DFT results

With r2SCAN, we obtain for hexagonal Ga₅InPt₆ in P6̄2m a heat of formation of -0.7 eV atom⁻¹.

Calculations on NdMg12 in I4/mmm with r2SCAN yield a heat of formation of -0.1 eV atom⁻¹.

Calculations on BaReO4 in Cmcm with r2SCAN yield a modulus of rigidity (G) of 59 GPa and a Young's modulus E of 154 GPa.

With PBEsol, we obtain for Zr3Ta2AlC in Fd-3m a modulus of rigidity (G) of 56 GPa and a Young's modulus E of 150 GPa.

Calculations on Fe2SbTe3 in P21 with r2SCAN yield a max. atomic moment of 2.86 Bohr magnetons, a μ0M of 0.00 T, an absolute spin polarisation at the Fermi level of 0.00 % and an energetic preference for ferromagnetism over the lowest-lying alternative ordering of -37 meV per magnetic atom.

With r2SCANh, we obtain for triclinic CuMg₃₁N₃₂NbTi₇ in P1 a magnetization M of 0.0 μB/atom.

With r2SCAN+U, we obtain for a (100) slab of orthorhombic NiO₂₄Ti₁₁ in Immm (on: anion) an anion-site adsorption energy of CH₃ of -1.75 eV.

With r2SCAN, we obtain for cubic ordered Mg₀.₂₅Zn₀.₇₅O in P4̄3m a crystallographic density Dx of 5.01 g cm⁻³, an energy above the convex hull of competing phases of 37 meV/atom and a crystal binding energy relative to isolated atoms of 4.12 eV atom⁻¹.

With r2SCAN, we obtain for the (100) surface of Si3O6S in P21 a surface energy of 1.6 J/m2.

With r2SCAN, we obtain for Mg2HgZnS4 in I-42m a calculated energy band gap of 2.2 eV.

Calculations on a (001) slab of monoclinic KSiSrTe₃ in C2/m with r2SCAN yield a surface energy of 0.2 J/m2.

With r2SCAN+rVV10, we obtain for orthorhombic BaHf₄Lu₂S₁₂ in Cmcm a B0 of 40 GPa.

With r2SCAN, we obtain for SrCo2Al9 in P6/mmm a heat of formation of -0.4 eV atom⁻¹.

With r2SCAN+rVV10, we obtain for a (100) slab of monoclinic BiGaHf₂O₁₆Ti₄ in P2 (remark: a learned potential puts a cut that couldn't be used 0.19 J/m² lower) an electron affinity (semilocal DFT) of 4.45 eV and a semilocal ionisation potential IP = E_vac − EV of 6.55 eV.

With r2SCAN, we obtain for the (13-1) surface of Y2(CN2)3 in C2/m a surface energy of 0.5 J/m2.

Calculations on a (011̄) slab of triclinic O₁₃Sn₃Ta₂Zn₂ in P1̄ with r2SCAN yield a surface energy of 1.3 J/m2.